Computed values

According to LAK on r2SCAN geometries, an O atom (bonded to 2 Ga and 1 Zn; 3.09 Å from the defect) at an O vacancy (charge +2; the missing O was bonded to 2 Ga and 1 Zn; nearest metals Ga at 2.3 Å, Zn at 2.3 Å, Ga at 2.4 Å, Ga at 3.1 Å and Ga at 3.4 Å) in amorphous Ga-Zn oxide (Ga:Zn = 2:1) (remark: such values missed their lab check; a learned potential made the glass) has a nuclear quadrupole coupling constant C_Q of ¹⁷O of -5.22 MHz.

According to LAK on r2SCAN geometries, an O atom (bonded to 2 In and 2 Ga at 1.92 to 2.27 Å) in amorphous In-Ga-O with In:Ga = 1:2 (defect-free, melt-quenched sample 5) (remark: such values missed their lab check; a learned potential made the glass; the sign means little, as η is near 1) has a nuclear quadrupole coupling constant C_Q of ¹⁷O of 1.10 MHz.

According to r2SCAN with semicore states, an O atom (bonded to 3 Ga at 1.87 to 2.19 Å) in amorphous Ga-Zn oxide (Ga:Zn = 5:1) (defect-free, quenched sample 8) (remark: such values missed their lab check; a learned potential made the glass) has a nuclear quadrupole coupling constant C_Q of ¹⁷O of 4.32 MHz.

According to r2SCAN with semicore states, an O atom (bonded to 2 Ga and 1 Zn at 1.83 to 1.92 Å) in amorphous Ga-Zn-O with Ga:Zn = 1:1 (defect-free, melt-quenched sample 7) (remark: such values missed their lab check; a learned potential made the glass; the sign means little, as η is near 1) has a nuclear quadrupole coupling constant C_Q of ¹⁷O of 4.22 MHz.

According to LAK on r2SCAN geometries, an O atom (bonded to 3 Ga; 3.04 Å from the defect) at an O vacancy (charge 0; the missing O was bonded to 4 Ga; nearest metals Ga at 1.5 Å, Ga at 2.0 Å, Ga at 2.3 Å, Ga at 2.4 Å and Ga at 3.3 Å) in amorphous In-Ga-O with In:Ga = 1:5 (remark: such values missed their lab check; a learned potential made the glass) has a nuclear quadrupole coupling constant C_Q of ¹⁷O of 4.37 MHz.

According to LAK on r2SCAN geometries, an O atom (bonded to 2 Ga and 1 Zn; 2.66 Å from the defect) at an O vacancy with one H 2.0 Å away (charge -1; as H on metal; the missing O was bonded to 1 In and 2 Ga; the metals nearest to the vacant site are In at 1.5 Å, Ga at 2.0 Å, Ga at 2.6 Å, Zn at 3.3 Å and Ga at 3.4 Å) in amorphous InGaZnO_x (In/Ga/Zn molar ratio 2/3/1) (remark: such values missed their lab check; a learned potential made the glass; it may ionize in a larger cell; metals trap two of the electrons, and in HSE06 such forms are almost never as stable as charge +1) has a nuclear quadrupole coupling constant C_Q of ¹⁷O of 5.21 MHz.

At the r²SCAN level, an O atom (bonded to 3 In; to 4 In without the defect; 2.52 Å from the defect) at interstitial H (charge -1; as H on metal; nearest metals Ga at 1.6 Å, In at 2.5 Å, In at 2.8 Å, In at 3.0 Å and Ga at 3.2 Å) in amorphous In-Ga oxide (In:Ga = 2:1) (remark: such values missed their lab check; a learned potential made the glass; usually not the lowest form at this charge) shows a nuclear quadrupole coupling constant C_Q of ¹⁷O of 2.76 MHz and an EFG asymmetry parameter η of 0.63.

According to LAK on r2SCAN geometries, an O atom (bonded to 3 In and 1 Zn; 3.10 Å from the defect) at an O vacancy holding one H (charge +1; as H on metal; the missing O was bonded to 3 In; nearest metals In at 2.1 Å, In at 2.2 Å, In at 2.5 Å, Zn at 3.1 Å and Zn at 3.1 Å) in amorphous In-Zn-O with In:Zn = 2:1 (remark: such values missed their lab check; a learned potential made the glass) has a nuclear quadrupole coupling constant C_Q of ¹⁷O of 4.58 MHz.

According to LAK on r2SCAN geometries, an O atom (bonded to 2 Ga and 1 Zn at 1.83 to 1.99 Å) (the lower in coupling of 2 such) in amorphous InGaZnO_x (In/Ga/Zn molar ratio 1/4/1) (defect-free, melt-quenched sample 7) (remark: such values missed their lab check; a learned potential made the glass) has a nuclear quadrupole coupling constant C_Q of ¹⁷O of 4.88 MHz.

According to LAK on r2SCAN geometries, an O atom (bonded to 3 In; 3.78 Å from the defect) at an O vacancy (charge +2; the missing O was bonded to 4 In; nearest metals In at 2.4 Å, In at 2.4 Å, In at 2.5 Å, In at 2.6 Å and Zn at 3.7 Å) in amorphous In-Zn-O with In:Zn = 5:1 (remark: such values missed their lab check; a learned potential made the glass) has a nuclear quadrupole coupling constant C_Q of ¹⁷O of 4.14 MHz.